DFT results

cubic TlCl (No. 221) by HSE06 => computed E_g (direct) 2.73 eV; vs experimental value: smallest direct gap = 3.42 eV
B1 AgBr by HSE06 => computed E_g (direct) 3.83 eV; vs experimental value: AgBr (phase not stated): smallest direct gap = 4.44 eV (4.2 K, exciton peak plus binding energy, optical absorption)